Simulation summary

Compound & Space group & Case & Functional & Result & experiment \\
\hline
rhombohedral CaY$_{2}$GeO$_{6}$ & R$\bar{3}$, no. 148 & - & RS-DDH & calculated band gap 6.76 eV & - \\
rhombohedral W$_{2}$C & R$\bar{3}$m, no. 166 & - & DFT (LDA) & formation energy -0.04 eV per atom & W2C (phase not stated): formation enthalpy = -6.3 kcal/mol (298 K, combustion calorimetry) \\
monoclinic In$_{2}$PAs & C2/m, no. 12 & - & hybrid DFT (HSE06) & calculated smallest direct gap 0.903 eV & - \\
tetragonal B$_{2}$NP & P$\bar{4}$m2, no. 115 & +1% (001) biaxial strain & DFT-PBEsol & calculated band gap 0.28 eV & - \\